Calculated properties

We ran transition-state theory on HSE06-D3(BJ)//r²SCAN+rVV10 on bis(ethylcyclopentadienyl)ruthenium adsorbed on a full inhibitor layer of acetic acid (bound by AcOH + OH* → C2H3O2* + H2O; 5.6 per nm²) on OH-covered Cu2O(100) (5.6 bridging OH per nm²), a model for native Cu oxide (1.43 nm² cell) (remark: not checked against measurements; with estimated vibrations) and found that its log10 of the rate constant of molecular desorption in s⁻¹ (150 °C) is 11.8.
When a B–Na defect pair (B_Si–Na_i) in diamond cubic silicon [Fd-3m] (charge 0, atom: Si with 1 B at 2.18 Å, 3 Si at 2.36 to 2.49 Å and 1 Na at 2.67 Å, 2.2 Å from the defect) is calculated with HSE06 ΔSCF on r²SCAN geometries (remark: such values missed their lab check; one k-point can split like atoms by about 0.3 eV; the frozen core may make Si's shifts 10 to 20% too large), the core-level Si 2p binding-energy shift (relative to the perfect crystal) is 0.08 eV.
When the gas-phase reaction Zr(OMe)3(OEt) → ZrH(OMe)3 + MeCHO is calculated with transition-state theory on PBE0-D3(BJ)//ωB97M-V (remark: not checked against measurements; the saddle lies below the separated products), the log10 of the high-pressure rate constant in s⁻¹ (200 °C) is -10.2, the log10 of the high-pressure rate constant in s⁻¹ (300 °C) is -6.0 and the log10 of the high-pressure rate constant in s⁻¹ (400 °C) is -3.1.
When a Ti dopant on a Ge site (Ti_Ge) in alpha-germanium selenide is calculated with r²SCAN+rVV10, the distance from the Ti atom to its nearest neighbour, Se (charge -2) is 2.59 Å and the displacement of the Ti atom from the lattice site (charge -2) is 0.82 Å.
When tetragonal Pd5TlAs [P4/mmm] (r2SCAN structure) is calculated with HSE06 + Boltzmann transport with a constant mean free path (remark: not checked against measurements), the transverse orbital magnetoresistance Δρ/ρ (averaged over three axes, with field times mean free path at 100 T nm) is 1.5 %, the transverse orbital magnetoresistance Δρ/ρ (averaged over three axes, with field times mean free path at 1000 T nm) is 43 %, the longitudinal orbital magnetoresistance Δρ/ρ (averaged over three axes, with field times mean free path at 100 T nm) is 0.34 % and the longitudinal orbital magnetoresistance Δρ/ρ (averaged over three axes, with field times mean free path at 1000 T nm) is 9.6 %.
When a Zn atom (bonded to 4 O at 1.88 to 2.16 Å) in a-InGaZnO4 (cooling rate 270 K/ps) (defect-free, quenched sample 6) is calculated with r²SCAN (remark: such values missed their lab check; a learned potential made the glass), the quadrupole coupling C_Q of ⁶⁷Zn is 35.4 MHz and the field-gradient asymmetry η is 0.64.
When the gas-phase dissociation PtBr(CO)2 → Pt(CO)2 + Br is calculated with B2GP-PLYP-D3(BJ)//ωB97X-D3(BJ) (remark: not checked against measurements), the bond dissociation energy at 0 K is 1.51 eV.
When the complexation equilibrium [Co(H2O)6]²⁺ + NO2⁻ ⇌ [Co(NO2)(H2O)4]⁺ + 2 H2O in water (ligand, in any protonation state: nitrite) is calculated with r²SCAN-D4/SMD//B3LYP-D4 with no outer waters (remark: the same calculation in ωB97M-V/SMD missed its lab check; the method's mean absolute error on like measurements is 8.8 log units), the log10 of the binding constant at 25 °C is 5.6.
When the reaction N-H* + SiHCl3 → N-SiHCl2* + HCl on amorphous Si3N4 surface with 4.3 NH2 nm⁻² and 4.3 NH nm⁻² (1.16 nm² cell, gas at 10 Pa) is calculated with transition-state theory on ωB97M-V//r²SCAN+rVV10 (remark: r2SCAN+rVV10 missed its lab check on sticking probabilities; its edge-sharing tetrahedra may be unusually reactive; one patch of a glass that a learned potential made; the adsorbed by-product has given its proton to another atom; the slab has a lower form), the log10 of the reverse rate constant in s⁻¹ (250 °C) is 6.8.
When the gas-phase dissociative ionization e⁻ + iPr-fmd → (CH3)2CHNCHN + iPr⁺ + 2 e⁻ (parent molecule: the neutral radical of the N,N'-diisopropylformamidinato ligand) is calculated with PBE0-D3(BJ)//ωB97X-D3(BJ) (remark: not checked against measurements), the thermochemical threshold energy at 0 K is 10.52 eV.
When Ba-substituted perovskite SrTiO3 (1 Ba on Sr sites per 4 formula units) ((001) film at -2% biaxial strain, space group Cmm2) is calculated with LDA (remark: not checked against measurements; for one orientation of the dopants), the strain energy relative to the stress-free cell is 49.8 meV per formula unit and the mean in-plane stress (positive if tensile) is -6.9 GPa.
When the reaction AlCl3 → AlCl2* + Cl* on pristine Ru(0001) (1.01 nm² cell) is calculated with r²SCAN+rVV10 (remark: not checked against measurements), the reaction energy (from the separated reactants to the adsorbed products) is -2.92 eV.
We ran PBEsol ΔSCF on r²SCAN+rVV10 geometries on a surface W atom (bonded to 10 W, and to Cl of the adsorbate; level with the adsorbate-free surface's top heavy atom; one of 3 alike) beside adsorbed atomic Cl on bare W(110) surface (coverage 0.88 per nm²) (remark: its lab check passed, but had no case like this) and found that its core-level W 4f7/2 binding energy (from the Fermi level, calibrated to one measured line) is 31.27 eV and its core-level W 4f7/2 binding-energy shift (relative to the substrate's own line) is -0.12 eV.
We ran transition-state theory on rev-vdW-DF2//r²SCAN+rVV10 on the ligand transfer F* + SiCl4 → Cl* + SiFCl3, which hands Cl to a top Hf atom (originally bonded to 5 F and 3 O) on fluorinated (-111) facet of m-HfO2 carrying 18.3 F per square nanometre (1.31 nm² cell) (remark: r2SCAN+rVV10 missed its lab check on barriers; the starting site has a lower form; the surface is metastable, as it has a lower form) and found that its log10 of the rate of crossing the barrier in s⁻¹ (from the gas at 1 Torr, per free site, 150 °C) is -10.1, its log10 of the rate of crossing the barrier in s⁻¹ (from the gas at 1 Torr, per free site, 250 °C) is -8.1, its log10 of the rate of crossing the barrier in s⁻¹ (from the gas at 1 Torr, per free site, 350 °C) is -6.7, its log10 of the rate constant of crossing the barrier in s⁻¹ (from the adsorbed state, 150 °C) is -2.7, its log10 of the rate constant of crossing the barrier in s⁻¹ (from the adsorbed state, 250 °C) is -0.1 and its log10 of the rate constant of crossing the barrier in s⁻¹ (from the adsorbed state, 350 °C) is 1.7.
When gaseous Rh(CO)(PF3) (name: carbonyl(trifluorophosphine)rhodium) is calculated with ωB97M-V//ωB97X-D3(BJ) (remark: not checked against measurements), the adiabatic ionization energy is 7.56 eV, the vertical electron affinity is 1.49 eV and the adiabatic electron affinity is 2.11 eV.
When an O atom (bonded to 2 Hf at 2.10 to 2.20 Å and 2 Ti at 2.23 to 2.41 Å; 2.3 Å from the defect's centre; 1.5 Å into the orthorhombic Hf0.5Zr0.5O2 from the electrode's outer plane that the polarization points towards) at a Ti vacancy (in the electrode's outer plane that the polarization points towards) in a stack of orthorhombic-phase Hf0.5Zr0.5O2 with TiN(111) top and bottom electrodes and 5.6 O atoms added per nm² is calculated with PBEsol ΔSCF on r²SCAN geometries (remark: atoms' shifts narrowly missed their lab check; one small model of the interface; the oxide has a head-to-head domain wall; the oxide's binding energies are probably too high), the core-level O 1s binding energy (from the Fermi level, calibrated to one measured line) is 531.31 eV.
When the aqueous cleavage of the Si-N bond of Si(NHSiH3)(NH2)2-NHSiH3 (a cluster model of silicon nitride) by HF with H3O⁺ (3 further explicit waters, etchant at 1 mol/L, its parts already together, associative path) is calculated with r²SCAN-D4/SMD//B3LYP-D4 (remark: this method missed its lab check; in ωB97M-V/SMD it lies below a neighboring minimum, so is no barrier from that side), the Gibbs energy of the third transition state relative to the separated reactants (H transfer, 25 °C) is -71.1 kJ/mol.
When a Ga atom (neighbours O at 1.81, 1.84 and 1.86 Å; nearest metal Zn at 2.86 Å; 3.67 Å from the defect) with the most spin in its sphere at an O vacancy holding one H (charge 0; as H on metal; the missing O was bonded to 1 In and 3 Zn; nearest metals Zn at 1.9 Å, Zn at 2.2 Å, In at 2.2 Å, Zn at 2.4 Å and Zn at 3.2 Å) in amorphous In-Ga-Zn-O (In:Ga:Zn = 2:1:3) is calculated with r²SCAN (remark: not checked against measurements; a learned potential made the glass; it may ionize in a larger cell; this method's Ga and In couplings were 30 to 70% too small in two measured radicals; the isotropic part lacks core polarization; this form is never the stable one in HSE06), the isotropic ⁶⁹Ga hyperfine coupling is 1538 MHz, the principal ⁶⁹Ga hyperfine value (smallest in size) is 1474 MHz, the principal ⁶⁹Ga hyperfine value (middle in size) is 1479 MHz and the principal ⁶⁹Ga hyperfine value (largest in size) is 1659 MHz.
When [VOF(H2O)4]⁺ dissolved in water (distorted octahedral, doublet) is calculated with B3LYP-D4/C-PCM with no outer waters, the O-H bond length of the most positive H is 0.972 Å, the zero-point energy is 274.9 kJ/mol and the coordination number of V is 6.
When the Al self-interstitial (Al_i) in tetragonal Al3Ta (tantalum trialuminide) [I4/mmm] (D022 structure) is calculated with RPBE + transition-state theory with r²SCAN vibrations (remark: the same calculation in r2SCAN missed its lab check on diffusion in compounds), the log10 of the defect's own diffusion coefficient in cm²/s at 300 °C (in the basal plane) is -11.0.
When a Zn atom (neighbours O at 1.93, 1.96, 2.02 and 2.19 Å; nearest metal In at 2.96 Å; 2.16 Å from the defect) at an O vacancy (charge +1; the missing O was bonded to 3 In and 1 Zn; nearest metals In at 2.1 Å, Zn at 2.2 Å, In at 2.2 Å, In at 2.6 Å and Ga at 3.3 Å) in amorphous In-Ga-Zn-O (In:Ga:Zn = 2:1:1) is calculated with HSE06 on r²SCAN geometries (remark: not checked against measurements; a learned potential made the glass; it may ionize in a larger cell; the isotropic part lacks core polarization; this form is never the stable one in HSE06), the isotropic ⁶⁷Zn hyperfine coupling is 39.8 MHz, the principal ⁶⁷Zn hyperfine value (smallest in size) is 38.1 MHz, the principal ⁶⁷Zn hyperfine value (middle in size) is 38.4 MHz and the principal ⁶⁷Zn hyperfine value (largest in size) is 42.8 MHz.
We ran HSE06 on a Ge–vacancy defect pair (Ge_Al–Va_Al) in α-aluminum oxide [R-3c] (charge +1, spin 3/2, about C3 symmetry, nucleus: O with 3 Al at 1.87 to 1.94 Å, with the most spin, mean of 3 alike) (remark: a state with opposed spins is lower; the ground state is unsure) and found that its net p spin on the atom (in its PAW sphere) is 0.644 electrons.
We ran PBEsol on rescaled r²SCAN geometries on a freestanding [100]-oriented nanowire, 0.44 nm in diameter, of cubic Mo (molybdenum) [Im-3m] (3 atoms per repeat) (remark: partly reconstructed from the ideal cut) and found that its density of states at the Fermi level is 1.13 states/(eV atom).
We ran r²SCAN+rVV10 on tetragonal (P42/nmc) HfO2 with Ce on 6.25% of the cation sites (clamped to the polar phase's (111) plane at 0% biaxial strain, in its own lowest orientation, one quasi-random Hf30Ce2O64 cell) and found that its effective coordination number of Ce is 7.5, its mean bond length of Ce is 2.290 Å, its effective coordination number of Hf is 6.6, its mean bond length of Hf is 2.140 Å, its effective coordination number of O is 3.3 and its mean bond length of O is 2.148 Å.